Crystal, System, Method, Remark, Bond length O-Hf [Å], Bond length O-Hf (to the adsorbate) [Å]
a-HfO2 (6.7 OH/nm²), "surface O atom (bonded to Hf, and to Hf of the adsorbate; level with the adsorbate-free surface's top heavy atom) beside the adsorbed product of the step O-Hf(NMe2)3* + H2O → O-Hf(NMe2)2(OH)* + HNMe2 (earlier: Hf(NMe2)4 binds at O-H and loses NMe2 as HNMe2), areal coverage of 0.84 per square nanometer", r2SCAN+rVV10, "one small patch, and a learned potential made the glass; the product may have lower forms", 2.04, 1.89